1. transition state of the gas-phase ligand exchange Cu(dmap)2 + SiH2Cl2 → Cu(dmap)Cl + SiH2ClOCH(CH2N(CH3)2)(CH3), doublet path; dmap: 1-dimethylamino-2-propoxide: ωB97X-D3(BJ) bond-breaking Cu···O distance 2.03 angstrom, order of the breaking copper-oxygen bond from Mayer analysis 0.70, bond-breaking Si···Cl distance 2.27 angstrom, order of the breaking silicon-chlorine bond from Mayer analysis 0.79, Cu-Cl distance (forming bond) 2.50 angstrom, BO_Mayer(Cu–Cl) of the forming bond 0.38
2. reaction Ir(cod)* → Ir(cyclo[CCH2CH2CHCHCH2CH2CH])* + H* on Ir(211), cod: 1,5-cyclooctadiene: harmonic transition-state theory on r2SCAN+rVV10//rev-vdW-DF2 (remark: the same calculation in rev-vdW-DF2 missed its lab check on barriers) 200 °C forward rate constant, log10(k/s⁻¹) 12.8, 300 °C forward rate constant, log10(k/s⁻¹) 12.7, 400 °C forward rate constant, log10(k/s⁻¹) 12.7, log10 of the backward rate constant in site⁻¹ s⁻¹ at 300 °C and unit coverages 5.6
3. clean Cu(111) surface, tetrakis(tert-butoxo)hafnium adsorbed on a full inhibitor layer of ethanol (bound by EtOH → C2H5O* + ½ H2; 4.7 per nm²), 1.48 nm² of surface per supercell: optB88-vdW//r2SCAN+rVV10 (remark: not checked against measurements; the inhibitors move aside, over an unknown barrier) adsorption energy of the intact molecule, negative when bound -1.24 eV
4. amorphous In-Ga-Zn oxide (In:Ga:Zn = 1:3:6), Zn atom (bonded to 4 O at 1.93 to 2.09 Å), defect-free, quenched sample 1: HSE06 on r2SCAN geometries (remark: such values missed their lab check; a learned potential made the glass) nuclear quadrupole coupling constant C_Q of ⁶⁷Zn 20.4 MHz
5. Ru(0001) with a terrace Cl coverage of 1.0 nm⁻², etch step *RuO + *Cl → RuOCl(g) (the Ru is an adatom, and takes Cl from the terrace), periodic surface cell, 1.01 nm² in area: rev-vdW-DF2//r2SCAN+rVV10 (remark: not checked against measurements; a higher saddle may lie on the way; a structure isn't fully relaxed; its electronic state is in doubt; the open-shell product is less sure) effective activation energy Ea,eff (largest uphill climb from any state to a later one, desorption included) 5.56 eV
6. ZnO (wurtzite), Ge content 4.17% of cation sites, compensating cation vacancies 4.17% of cation sites, stress-free, Zn44Ge2O48 SQS supercell, one configuration: r2SCAN+rVV10 mean Z*⊥(Zn), perpendicular to c 2.08 e, average Born effective charge of Zn, ∥ c 2.13 e, mean Z*⊥(Ge), perpendicular to c 3.18 e, average Born effective charge of Ge, ∥ c 3.31 e, mean Z*⊥(O), perpendicular to c -2.04 e, average Born effective charge of O, ∥ c -2.09 e
7. lead-doped tetragonal Hf0.5Zr0.5O2 (space group P42/nmc) with Pb on 9.38% of its cation sites and compensating vacancies on 4.69% of its O sites, stress-free, Zr15Hf14Pb3O61 SQS supercell, one configuration: PBEsol (remark: not checked against measurements; the tetragonal cell is distorted, and is tetragonal only on average) minimum pseudocubic lattice parameter 5.099 angstrom, intermediate pseudo-cubic cell parameter 5.139 angstrom, maximum pseudocubic lattice parameter 5.196 angstrom
8. gas-phase reaction AlCl2(dmp) → AlCl2 + dmp, dmp: 3-dimethylaminopropyl: ωB97M-V//PBE0-D3(BJ) (remark: not checked against measurements) bond dissociation enthalpy, ΔH_298 476.2 kJ mol⁻¹, Gibbs energy change on reaction at 298 K and 1 bar 410 kJ mol⁻¹, Gibbs energy change on reaction at 500 K and 1 bar 365 kJ mol⁻¹, Gibbs energy change on reaction at 700 K and 1 bar 321 kJ mol⁻¹
9. short-circuited Pt(001)/PbTiO3(001)/Pt(001) capacitor with a tetragonal P4mm film, 17 cation planes thick, ending in TiO2, fcc Pt strained to fit the film, abrupt single-domain model, with Nb in place of all the outermost cations at its top interface, polarized toward the top interface: LDA on r2SCAN+rVV10 geometries (remark: not checked against measurements) Δ(E_CBM − EF) at the top interface relative to the stoichiometric termination 0.37 eV
10. aqueous cleavage of the Si-Cl bond of Si(OSiH3)2(OH)-Cl (a cluster model of SiO2 with leftover Cl) by HF, microsolvated by 3 extra waters, 1 mol/L etchant, associative route: ωB97M-V/SMD//B3LYP-D4 (remark: this method missed its lab check) contribution of the gas-phase electronic energy to Δ‡G at T = 25 °C -2.0 kJ mol⁻¹, continuum solvation contribution to ΔG‡ at 25 °C -15.5 kJ mol⁻¹, ZPE correction to the activation free energy at 25 °C 6.4 kJ mol⁻¹, thermal enthalpy correction to ΔG‡ (excluding ZPE) at 25 °C -2.3 kJ mol⁻¹, -TΔS term in the Gibbs free energy barrier at 25 °C 58.4 kJ mol⁻¹
11. added indium atom in amorphous SiOₓ at x = 1.5, averaged over the lowest-energy site in each cell: DD-PBE0 on r2SCAN geometries (remark: not checked against measurements; the glass is a bond-switching model) (1+/0) level relative to the valence band maximum 3.65 eV
12. the aqueous cleavage of the Si-H bond of SiH(SiH3)2-H (a cluster model of silicon) by OH⁻, 4 further explicit waters, etchant at 1 mol/L, associative path: ωB97M-V/SMD//B3LYP-D4 (remark: this method missed its lab check) overall free-energy barrier ΔG‡ (25 °C, largest climb from the reactants or any earlier minimum) 69.2 kJ mol⁻¹, log10 of the pseudo-first-order Eyring rate constant per bond in s⁻¹ at 25 °C and 1 mol/L etchant 0.7, Eyring log(k2/M⁻¹ s⁻¹) per bond at 25 °C and infinite dilution 0.7
13. isolated slab with 5 metal-atom layers built from bulk ferroelectric Pca21 HfO2 in the (111) orientation, in-plane lattice biaxially strained by -3%, c is the polar axis, negative face decorated with H⁺ and positive face with OH⁻, each at 1 per 42 Å²: LDA on r2SCAN+rVV10 geometries (remark: not checked against measurements) specific surface energy (mean of both faces, relative to the equally strained crystal and free H2O at 0 K) 0.98 J m-2, energy relative to the bulk monoclinic (P21/c) phase without strain and free H2O at 0 K 349.1 meV per cation, relative energy of the identically strained bulk counterpart (unstrained monoclinic P21/c bulk taken as zero) 91.7 meV per cation
14. H at an O vacancy site in amorphous In Ga oxide with In and Ga in the atomic ratio 1:1: HSE06 (relaxed in HSE06) (remark: a learned potential made the glass; not checked against measurements; in r2SCAN it would probably ionise first at some sites) site-to-site spread (SD) of the lowest single-jump barrier, metal-site H to OH, q = +1 0.30 eV, site-to-site standard deviation of the lowest H hopping barrier, metal-to-metal hops, q = +1 0.75 eV
15. Al(CH3CH(CH2)CH3)F2* → AlF2* + CH3CH(CH2)CH3* on IrAl(110) (mixed Al/Ir termination): rev-vdW-DF2 (remark: this method missed its lab check; an earlier saddle may be higher; no saddle was found on the path) Ea along the proposed path (from the adsorbed reactant) 0.31 eV, apparent activation energy along the proposed path, relative to the reactant in the gas phase -1.90 eV
16. the aqueous equilibrium [AsO2(OH)2]⁻ + H4SiO4 ⇌ [AsO2(H3SiO4)(OH)]⁻ + H2O, ligand, in any protonation state: silicate: ωB97M-V/SMD//B3LYP-D4 with 12 explicit outer waters (remark: not checked against measurements, and ωB97M-V/SMD's mean absolute error on binding constants is 1.8 log units) common logarithm of the reaction equilibrium constant at 25 °C -2.1, standard-state reaction Gibbs free energy (25 °C) 11.9 kJ mol⁻¹